First-principles data

[PET-OMat-S (machine-learned potential)] AuAg₂Zn (P4/mmm): shear modulus (Hill average) = 23.33 GPa, Young's modulus (Hill average) = 64.87 GPa, elastic constant C11 = 116.2 GPa, elastic constant C12 = 96.16 GPa, elastic constant C13 = 87.01 GPa, elastic constant C33 = 116.6 GPa
[SevenNet-0 (machine-learned potential)] CuAl4Si (I41/amd): shear modulus (Hill average) = 16.61 GPa, Young's modulus (Hill average) = 46.95 GPa, elastic constant C11 = 99.29 GPa, elastic constant C12 = 87.76 GPa, elastic constant C13 = 79.44 GPa, elastic constant C33 = 123.0 GPa